r2SCAN meta-GGA predicts that Ti-site Al at the (131) twin boundary in the C54 phase of TiSi2 (boundary solute density of one atom per 0.73 nm², a, b and c assigned from shortest to longest axis) (remark: not checked against measurements) has an energy of the solute at its most stable segregation site minus that on a substitutional site in bulk TiSi2 of -0.56 eV.
PBE0-D3(BJ)//ωB97X-D3(BJ) gives the gas-phase dissociative ionization e⁻ + CoMe(CO)2 → CoMe(CO) + CO⁺ + 2 e⁻ (remark: not checked against measurements) a thermochemical onset at 0 K of 14.93 eV.
transition-state theory on HSE06-D3(BJ)//r2SCAN+rVV10 predicts that the reaction AsH3 → AsH2* + H* (with the H going to the surface's N, opening one of the surface's Si-N bonds) on amorphous Si3N4 with 4.3×10¹⁴ cm⁻² NH2 and 4.3×10¹⁴ cm⁻² NH (1.16 nm² periodic slab, gas held at 10 Pa) (remark: r2SCAN+rVV10 missed its lab check on sticking probabilities; its edge-sharing tetrahedra may be unusually reactive; one patch of a glass that a learned potential made; the slab has a lower form) has an Arrhenius activation energy for reaction from the adsorbed state (250 °C) of 1.11 eV, a log k (base 10, k in s⁻¹) for the surface reaction from the adsorbed state at 250 °C of 1.6, a log kb (base 10, backward reaction, s⁻¹) at 250 °C of 5.4 and a log10(forward TOF / s⁻¹) at 250 °C, without the back reaction of -5.1.
transition-state theory on ωB97M-V//r2SCAN+rVV10 gives the reaction O-H* + Hf(MeCp)2Me(OMe) → O-Hf(MeCp)2Me* + MeOH (Hf(MeCp)2Me(OMe) = methoxo(methyl)bis(methylcyclopentadienyl)hafnium) at a full inhibitor layer of acetylacetone (enol) (bound by Hacac + OH* → C5H7O2* + H2O; 3.3 per nm²), less one molecule per cell, on a-HfO2 with an OH site density of 6.7 sites/nm² (1.19 nm² periodic slab, gas held at 10 Pa) (remark: not checked against measurements; a spectator ligand has slipped on or left its metal; a surface atom is drawn up, over an unknown barrier; one patch of a glass that a learned potential made; with estimated vibrations) a log10(r_net / s⁻¹) per site at 150 °C, competing reactions neglected of -21.6, a log10(r_net / s⁻¹) per site at 250 °C, competing reactions neglected of -18.3 and a log10(r_net / s⁻¹) per site at 350 °C, competing reactions neglected of -16.0.
r2SCAN meta-GGA predicts that an unsupported Ø 1.69 nm nanowire with [100] axial orientation, made of Mo [Im-3m] (45 atoms per unit cell, T = 300 K, transport along the wire axis, projected onto atomic spheres) has a relative contribution of under-coordinated atoms to the ballistic conductance of 66.0 %.
RPBE-D3//r2SCAN+rVV10 predicts that MeCHO adsorbed on α-cristobalite SiO2(101) with 2.4 OSiMe3 and 2.4 OH per nm² (coverage 0.61 per nm², reacted: C3H7O (with CH3 from the surface, on Si)) (remark: not checked against measurements; one of several forms of this termination; other products may be lower) has an E_ads for reactive adsorption from the gas phase (negative if exothermic) of -1.59 eV.
r2SCAN+rVV10 predicts that an F atom (bonded to B; one of 3 alike) of intact adsorbed BF3 on OH/H-terminated Si(100)-(2×1) (one of each per dimer, all OH on the same side of the dimer row) (adsorbed at an areal density of 0.85/nm²) has a d(F–B) of 1.38 Å and a vertical position with respect to the top non-H surface atom prior to adsorption of -0.1 Å.
TASK on r2SCAN geometries gives 3C-SiC (F-43m) with Ge on 0.926% of the C sites (4.5×10²⁰ cm⁻³) (periodic array of neutral dopants, at the undoped r2SCAN lattice, no spin-orbit coupling) (remark: not checked against measurements) a calculated energy gap of the pure host crystal of 1.990 eV and a calculated eigenvalue gap between occupied and empty bands of the doped system on the k-mesh used of 1.587 eV.
HSE06 on r2SCAN geometries predicts that an In atom (bonded to 6 O; 2.55 Å from the defect) at interstitial H (charge -1; as a hydroxyl; nearest metals In at 2.5 Å, In at 2.5 Å, In at 2.8 Å, Zn at 2.8 Å and In at 3.0 Å) in amorphous InGaZnO4 (cooled at 270 K/ps) (remark: such values missed their lab check, which had only other elements; a learned potential made the glass; metals trap two of the electrons, and in HSE06 such forms are almost never as stable as charge +1) has a QCC C_Q for In-115 of -195 MHz.
HSE06 hybrid DFT gives the H–vacancy complex (H_{i}–V_{Be}) in wurtzite BeO [P63mc] (lowest-energy configuration for each charge state) (remark: not checked against measurements) a trace of the relaxation volume tensor for q = -1, EF at the VBM of 3.0 Å³, a relaxation volume for q = -1, EF at the CBM of -5.0 Å³, a sensitivity of the defect formation energy to biaxial tensile strain in the (001) plane, charge state -1, electron chemical potential at the VBM of -115 meV/%, a dE_f/dε for uniaxial stress ∥ [100] (ε > 0 in tension, q = -1, EF = E_VBM, min. over orientations) of -59 meV/% and a strain coefficient of the formation energy (tension positive) for uniaxial loading along [100] with free lateral relaxation, most positive over orientations, charge -1, Fermi level at EV of -35 meV/%.
r2SCAN-D4/SMD//B3LYP-D4 predicts that aqueous Si–N cleavage of the Si(OH)3-NH2 cluster model of SiN_x with water as the reactant and H3PO4 as the promoter (microsolvated by 3 extra waters, 1 mol/L etchant, associative route) (remark: this method missed its lab check; the change with temperature is unreliable; ωB97M-V's Si-N barriers are far below those from measured etch rates) has a log₁₀(k_TST/s⁻¹) per bond (80 °C, [etchant] = 1 M) of 5.9 and a log₁₀(k_TST/s⁻¹) per bond (160 °C, [etchant] = 1 M) of 7.2.
r2SCAN meta-GGA gives the (001) twin boundary in m-ZrO2 (remark: not checked against measurements; may depend on the cell's size) a grain boundary energy of 0.434 J m⁻² and a grain boundary excess volume per unit area of 0.12 Å.
DFT (PBEsol) gives (Li, Hf)-codoped w-AlN with Li on 8.33% and Hf on 16.7% of cation sites (zero stress, one Al36Hf8Li4N48 special quasirandom structure (SQS)) (remark: not checked against measurements) a lattice constant a of 3.215 Å and a cell length c of 4.989 Å.
HSE06 on r2SCAN geometries predicts that an O atom (bonded to 1 In and 3 Zn; 2.48 Å from the defect) at an O vacancy holding one H (charge -1; as H on metal; the missing O was bonded to 1 In and 3 Zn; nearest metals Zn at 1.9 Å, Zn at 2.0 Å, Zn at 2.1 Å, In at 2.1 Å and Zn at 3.0 Å) in amorphous In-Zn oxide (In:Zn = 1:3) (remark: such values missed their lab check; a learned potential made the glass; it may ionize in a larger cell; metals trap two of the electrons, and in HSE06 such forms are almost never as stable as charge +1) has a ¹⁷O C_Q of 2.17 MHz.
HSE06 hybrid DFT gives monoclinic ZrO2, space group P21/c, doped with nickel (9.38% of cation sites) and containing 4.69% compensating oxygen vacancies (zero stress, one Zr29Ni3O61 special quasirandom structure (SQS)) (remark: not checked against measurements) a calculated bandgap (counting any defect levels) of 4.3 eV.
ωB97M-V//ωB97X-D3(BJ) gives the gas-phase reaction Hf(CH3)2Cp2 + Si(OH)2(OSiH3)2 → Hf(OSi(OH)(OSiH3)2)(CH3)2Cp + CpH (second reactant: a molecular model of a geminal silanol; surface modeled: silica) a κ_Eckart (highest TS, 100 °C) of 3, a κ_Eckart (highest TS, 200 °C) of 1.9, a κ_Eckart (highest TS, 300 °C) of 1.6 and a κ_Eckart (highest TS, 400 °C) of 1.4.